Computed values

With r2SCAN+rVV10 with HSE06 band edges, we obtain for a Cl substitutional on O (ClO) in Ge₃O₉Sb₂ (P6₃/m, hexagonal) (site multiplicity 12, Wyckoff letter i, coordinates 0.1, 0.43, 0.1) a transition level above valence band (+1/-1) of 2.27 eV and a transition level below conduction band (+1/-1) of 2.21 eV.
With r2SCAN, we obtain for the F–C complex (Fᵢ–Cᵢ) in diamond cubic Si a transition level above valence band (0/-1) of 0.51 eV.
Calculations on a Si antisite on the Sn site (SiSn) in benitoite-type BaO₉Si₃Sn with DD-RSH-CAM yield a transition level above valence band (+1/0) of 2.17 eV and a transition level below conduction band (+1/0) of 6.14 eV.
With r2SCAN+rVV10 with HSE06 band edges, we obtain for a Te substitutional on As (TeAs) in orthorhombic As₂Si (Wyckoff site 4h, x = 0.1, y = 0.61, z = 0.5) (remark: further charges may be stable) a transition level above valence band (+1/0) of 1.02 eV and a transition level below conduction band (+1/0) of 0.48 eV.